DFT results

crystal & symmetry & system & functional & remark & result \\
\hline
Bi$_2$Sb$_2$STe$_2$Se$_3$ & Pm, no. 6 & - & PBE+D3 & doubtful: the gap is so narrow that the bands may be inverted & hole effective mass m$_h$* harmonically averaged over directions 0.151 mₑ \\
Ge$_2$SnSiO$_8$ & P$\bar{1}$, no. 2 & - & AM05 & - & hole effective mass m$_h$* harmonically averaged over directions 1.373 mₑ \\
Li$_8$SeS$_3$O$_{16}$ & P1, no. 1 & - & DFT-PBEsol & doubtful & hole effective mass m$_h$* harmonically averaged over directions 8.466 mₑ \\
K2AgSbCl6 & Fm-3m & - & PBEsol+D3 & - & hole effective mass m$_h$* harmonically averaged over directions 0.321 mₑ \\
Cs2LiGaCl6 & R-3m & - & PBE+D3(BJ) & - & hole effective mass m$_h$* harmonically averaged over directions 1.647 mₑ \\
ordered Si$_{1.5}$Ge$_{1.5}$N$_4$ & C2, no. 5 & - & r2SCAN+rVV10 & doubtful & hole effective mass m$_h$* harmonically averaged over directions 1.380 mₑ \\
Li$_4$RbCsI$_6$ & C2/m, no. 12 & - & DFT-PBE & - & hole effective mass m$_h$* harmonically averaged over directions 0.766 mₑ; max. Γ phonon freq. (computed cell) 283.6 cm⁻¹ \\
SnZrSe$_4$ & I$\bar{4}$, no. 82 & - & r2SCAN+rVV10 & doubtful & hole effective mass m$_h$* harmonically averaged over directions 0.688 mₑ \\
PbCd$_3$Cs$_4$Br$_{12}$ & Im$\bar{3}$m, no. 229 & - & DFT-r2SCAN & - & hole effective mass m$_h$* harmonically averaged over directions 0.554 mₑ; excess enthalpy over a mechanical mixture of Pm$\bar{3}$m CsPbBr$_3$ and Pm$\bar{3}$m CsCdBr$_3$ -2.945 meV/atom \\
PtSnSSe$_3$ & Pm, no. 6 & sheet, 1 layer & r2SCAN+rVV10 & - & hole effective mass m$_h$* harmonically averaged over directions 0.404 mₑ \\
Sr$_3$BaLi$_2$Na$_2$H$_{12}$ & P$\bar{4}$m2, no. 115 & - & DFT-PBE & doubtful & hole effective mass m$_h$* harmonically averaged over directions 0.460 mₑ \\
3R-MoS2 & R3m & sheet, 2 layers & DFT-PBEsol & - & hole effective mass m$_h$* harmonically averaged over directions 0.983 mₑ \\
ordered In$_{0.2}$Al$_{0.8}$Sb & R3m, no. 160 & - & DFT-PBEsol & - & hole effective mass m$_h$* harmonically averaged over directions 0.159 mₑ \\
Pt$_2$TiS$_2$Se$_4$ & Cm, no. 8 & sheet, 2 layers & rev-vdW-DF2 & - & hole effective mass m$_h$* harmonically averaged over directions 0.308 mₑ \\
Bi$_2$AgS$_3$Br & P2$_1$/m, no. 11 & - & PBE+D3(BJ) & - & hole effective mass m$_h$* harmonically averaged over directions 0.578 mₑ \\
ordered Hf$_{0.4}$Zr$_{0.6}$S$_2$ & C2/m, no. 12 & - & PBE+D3(BJ) & doubtful: differences from other cells or methods may come from unequal k-meshes, smearings or other settings & hole effective mass m$_h$* harmonically averaged over directions 0.639 mₑ \\
MgGeCSe & Pmm2 & - & PBE+D3 & doubtful: the gap is so narrow that the bands may be inverted & hole effective mass m$_h$* harmonically averaged over directions 0.591 mₑ \\
Tl2O & R-3m & sheet, 1 layer & DFT-r2SCAN & - & hole effective mass m$_h$* harmonically averaged over directions 0.284 mₑ \\
Al$_3$GaIn$_2$P$_6$ & P31m, no. 157 & - & DFT-PBE & - & hole effective mass m$_h$* harmonically averaged over directions 0.300 mₑ \\
Al$_2$GaInSe$_2$S$_4$ & Pm, no. 6 & - & DFT-PBEsol & - & hole effective mass m$_h$* harmonically averaged over directions 0.712 mₑ; excess enthalpy over a mechanical mixture of Pm InGaAl$_2$Se$_6$ and Pm InGaAl$_2$S$_6$ 7.963 meV/atom \\
ordered Mg$_{0.5}$Hg$_{0.5}$I$_2$ & P2$_1$/m, no. 11 & - & PBE+D3(BJ) & doubtful & hole effective mass m$_h$* harmonically averaged over directions 0.694 mₑ \\
KAuO$_2$ (potassium aurate) & P2$_1$/c, no. 14 & - & WC & - & hole effective mass m$_h$* harmonically averaged over directions 1.367 mₑ \\
Zr$_3$Ge$_3$N$_8$ & C2, no. 5 & - & GLLB-SC & - & hole effective mass m$_h$* harmonically averaged over directions 1.154 mₑ \\
Cd2Zn2Se3Te & Cm & - & DFT-PBEsol & doubtful: the gap is so narrow that the bands may be inverted & hole effective mass m$_h$* harmonically averaged over directions 0.159 mₑ \\
ordered InTe$_{0.5}$S$_{0.5}$ & Pmn2$_1$, no. 31 & - & PW91 & - & hole effective mass m$_h$* harmonically averaged over directions 0.436 mₑ \\
ordered SnSe$_{0.625}$S$_{0.375}$ & Cm, no. 8 & - & rev-vdW-DF2 & - & hole effective mass m$_h$* harmonically averaged over directions 0.300 mₑ; excess enthalpy over a mechanical mixture of Pnma SnS and Pnma SnSe 6.020 meV/atom \\
Nb$_2$Y$_5$LaO$_{14}$ & C2/m, no. 12 & - & DFT-PBE & - & hole effective mass m$_h$* harmonically averaged over directions 1.986 mₑ \\
Ba$_2$Cl$_3$F & Pmc2$_1$, no. 26 & - & DFT-PBEsol & doubtful & hole effective mass m$_h$* harmonically averaged over directions 2.216 mₑ \\
MgCl$_2$ (magnesium chloride) & Pmma, no. 51 & sheet, 2 layers & TPSS & - & hole effective mass m$_h$* harmonically averaged over directions 1.098 mₑ \\
Li$_2$Na$_2$Se$_3$S & P3m1, no. 156 & - & revPBE & - & hole effective mass m$_h$* harmonically averaged over directions 1.455 mₑ \\
ordered GeTe$_{0.5}$Se$_{0.5}$ & Pmc2$_1$, no. 26 & sheet, 2 layers & vdW-DF-cx & doubtful: the cells may differ in a second way, such as a distortion that only some of them made, so their differences needn't come from the stated change & hole effective mass m$_h$* harmonically averaged over directions 0.190 mₑ \\
ZrHf$_2$Si$_3$N$_8$ & P1, no. 1 & - & DFT-PBEsol & - & hole effective mass m$_h$* harmonically averaged over directions 1.566 mₑ; G$_{VRH}$ 72.92 GPa; VRH Young's modulus 189.7 GPa; max. Γ phonon freq. (computed cell) 893.3 cm⁻¹; excess enthalpy over a mechanical mixture of R3 Hf$_3$Si$_3$N$_8$ and R3 Zr$_3$Si$_3$N$_8$ 0.275 meV/atom; Poisson's ratio (Voigt–Reuss–Hill average) 0.301 \\